First-principles data

HfZr₂C₂ (space group Immm, no. 71) / DFT (r2SCAN) / ρλ product along the least favorable axis 21.5 ×10⁻¹⁶ Ω m²
PrPdP (space group P6₃/mmc, no. 194) / DFT (r2SCAN) / ρλ product along the least favorable axis 79.6 ×10⁻¹⁶ Ω m²
Zr₆VGa₂ (space group P-62m, no. 189) / DFT (r2SCAN) / ρλ product along the least favorable axis 23.2 ×10⁻¹⁶ Ω m² / current spin polarisation P -6 %
Ca₂Pd₃Al₅ (space group Ibam, no. 72) / DFT (r2SCAN) / ρλ product along the least favorable axis 21.5 ×10⁻¹⁶ Ω m²
BaPdBi₃ (space group Pmn2₁, no. 31) / r2SCAN+rVV10 / ρλ product along the least favorable axis 26.0 ×10⁻¹⁶ Ω m²
YAlSi (space group I4₁md, no. 109) / DFT (r2SCAN) / ρλ product along the least favorable axis 200 ×10⁻¹⁶ Ω m²
HoRuB₂ (space group Pnma, no. 62) / DFT (r2SCAN) / ρλ product along the least favorable axis 23.3 ×10⁻¹⁶ Ω m²
Ti₂AgAu (space group P4mm, no. 99) / DFT (r2SCAN) / ρλ product along the least favorable axis 27.6 ×10⁻¹⁶ Ω m²
tetragonal calcium disilicide / DFT (r2SCAN) / ρλ product along the least favorable axis 31.2 ×10⁻¹⁶ Ω m²
Ca₂Pt₃CuAs₄ (space group P-4m2, no. 115) / DFT (r2SCAN) / ρλ product along the least favorable axis 40.1 ×10⁻¹⁶ Ω m²
Ca₂Ni₆SiB (space group R-3m, no. 166) / DFT (r2SCAN) / ρλ product along the least favorable axis 28.3 ×10⁻¹⁶ Ω m²
Yb₂PdWO₆ (space group C2/m, no. 12) / r2SCAN+U / ρλ product along the least favorable axis 249 ×10⁻¹⁶ Ω m² / current spin polarisation P -100 %
La₆Sn₂SbSe₃ (space group C2/m, no. 12) / r2SCAN+rVV10 / ρλ product along the least favorable axis 59.8 ×10⁻¹⁶ Ω m²
Ti₆Al₂N (space group I4/mmm, no. 139) / DFT (r2SCAN) / ρλ product along the least favorable axis 27.5 ×10⁻¹⁶ Ω m² / current spin polarisation P -41 %
Gd₂Co₁₇ (space group R-3m, no. 166) / DFT (r2SCAN) / ρλ product along the least favorable axis 17.0 ×10⁻¹⁶ Ω m² / current spin polarisation P 78 %
La₂FeCoGe₂C (space group Cm, no. 8) / DFT (r2SCAN) / ρλ product along the least favorable axis 74.9 ×10⁻¹⁶ Ω m²